Computed values

crystal  space group  case  theory  result
FeGa2Al6  P-62m  -  HSE06  theoretical band-gap energy 0.00 eV
MgZn3Se3Te  Amm2  -  r²SCAN  conduction-band effective mass 0.15 mₑ
NbMoIr2Al4  P-4m2  -  LDA  cell volume per atom 14.7 A^3/atom
Cu2AlBS4  I-4  -  DD-r2SCANH  theoretical minimum direct band gap 3.171 eV
CuAl3  P21/m  -  OFR2  theoretical band-gap energy 0.00 eV
Ag4NiZn3  P4/mmm  -  r²SCAN  theoretical band-gap energy 0.00 eV
WRu3  P63/mmc  at the lattice parameters of TaRu3  HSE06  minimum optical phonon frequency ω_min at the Γ point (imaginary modes negative) 28.57 cm-1
Cd3ZnS3Te  Pm  -  LDA  formation energy -0.62 eV/atom